cubic KI(110) surface [Pm-3m] (9.2 Å film) was studied in PBE, where its mean distance to the nearest neighbour equals 3.710 Å, its distance between the film's outermost nuclei equals 6.187 Å and its shortest distance between two atoms equals 3.654 Å.

rocksalt PbSe(001) surface [Fm-3m] (15.3 Å film) was studied in PBEsol, where its mean distance to the nearest neighbour equals 2.933 Å, its distance between the film's outermost nuclei equals 12.08 Å and its shortest distance between two atoms equals 2.884 Å.

Within PBE, chalcopyrite AgGaS2(110) surface [I-42d] (4.1 Å film) is found to have a mean distance to the nearest neighbour of 2.302 Å, a distance between the film's outermost nuclei of 3.145 Å and a shortest distance between two atoms of 2.248 Å.

A film with its surfaces parallel to the (100) planes of Pd2InSb (about 8 Å thick (on the ordered crystal's own axes), with Sn for the outermost In) was studied in PBE, where its mean distance to the nearest neighbour equals 2.717 Å, its height between the outermost atoms equals 5.447 Å and its distance from a replaced site to the nearest atom of the rest of the film equals 2.753 Å.